Simulation summary

Within HSE06 (relaxed in HSE06), H interstitial in amorphous In-Ga-O (In:Ga = 1:5) (remark: a learned potential made the glass; probably too shallow; leaves out levels buried in the valence band) is found to have a σ_sites of the occupied KS H level, charge -1 of 0.21 eV.
Within HISS, interstitial H in amorphous In-Ga oxide (In:Ga = 1:1) (remark: a learned potential made the glass; leaves out levels buried in the valence band) is found to have a σ_sites of the occupied KS H level, charge -1 of 0.27 eV.